Simulation summary

Within r²SCAN, pyrite-type nickel disulphide (space group Pa-3) is found to have a Poisson's ratio (Hill average) of 0.339, a longitudinal speed of sound in a polycrystal of 5.972 km/s, a transverse speed of sound in a polycrystal of 2.947 km/s and an elastic Debye temperature of 403.3 K. Within HSE12+SOC, ordered Y3Al0.5Ga0.5C (space group Fm-3m) is found to have a Poisson's ratio (Hill average) of 0.161, a longitudinal speed of sound in a polycrystal of 6.292 km/s, a transverse speed of sound in a polycrystal of 3.998 km/s and an elastic Debye temperature of 460.1 K. Within PBEsol+D3(BJ), KNa2Bi (space group Fm-3m) (on the lattice of KNa2Sb) is found to have a Poisson's ratio (Hill average) of 0.201, a longitudinal speed of sound in a polycrystal of 3.347 km/s, a transverse speed of sound in a polycrystal of 2.048 km/s and an elastic Debye temperature of 226.4 K. Mo2NbRu2Cu (space group P4mm) was studied in GGA-PBEsol, where its Poisson's ratio (Hill average) equals 0.333, its longitudinal speed of sound in a polycrystal equals 5.925 km/s, its transverse speed of sound in a polycrystal equals 2.965 km/s and its elastic Debye temperature equals 406.8 K. ordered CsSr0.5Ca0.5Br3 (space group Fm-3m) was studied in GGA-PBEsol, where its Poisson's ratio (Hill average) equals 0.301, its longitudinal speed of sound in a polycrystal equals 2.963 km/s, its transverse speed of sound in a polycrystal equals 1.582 km/s and its elastic Debye temperature equals 156.0 K. B2 VRu (space group Pm-3m) was studied in GGA-PBEsol, where its Poisson's ratio (Hill average) equals 0.353, its longitudinal speed of sound in a polycrystal equals 6.420 km/s, its transverse speed of sound in a polycrystal equals 3.058 km/s and its elastic Debye temperature equals 434.3 K. Within LDA, Ba2HfPtO6 (space group Fm-3m) is found to have a Poisson's ratio (Hill average) of 0.267, a longitudinal speed of sound in a polycrystal of 6.022 km/s, a transverse speed of sound in a polycrystal of 3.397 km/s and an elastic Debye temperature of 477.9 K. TiMoSi2 (space group Pmm2) was studied in GGA-PBEsol, where its Poisson's ratio (Hill average) equals 0.300, its longitudinal speed of sound in a polycrystal equals 7.002 km/s, its transverse speed of sound in a polycrystal equals 3.742 km/s and its elastic Debye temperature equals 512.9 K. TiRu3C (space group Pm-3m) was studied in SOGGA, where its Poisson's ratio (Hill average) equals 0.236, its longitudinal speed of sound in a polycrystal equals 7.628 km/s, its transverse speed of sound in a polycrystal equals 4.484 km/s and its elastic Debye temperature equals 637.4 K. Within GGA-PBEsol, NbMo (space group Imma) is found to have a Poisson's ratio (Hill average) of 0.333, a longitudinal speed of sound in a polycrystal of 6.006 km/s, a transverse speed of sound in a polycrystal of 3.003 km/s and an elastic Debye temperature of 395.4 K. When Nb0.5Mo0.5 (alloy, bcc, Im-3m) is measured, the Debye temperature is 380 K (calorimetric). half-Heusler NbIrGe (space group F-43m) was studied in PBE0+SOC, where its Poisson's ratio (Hill average) equals 0.312, its longitudinal speed of sound in a polycrystal equals 5.499 km/s, its transverse speed of sound in a polycrystal equals 2.875 km/s and its elastic Debye temperature equals 367.6 K. Within GGA-PBEsol, Pt7Sn (space group Fm-3m) is found to have a Poisson's ratio (Hill average) of 0.393, a longitudinal speed of sound in a polycrystal of 4.117 km/s, a transverse speed of sound in a polycrystal of 1.729 km/s and an elastic Debye temperature of 233.3 K.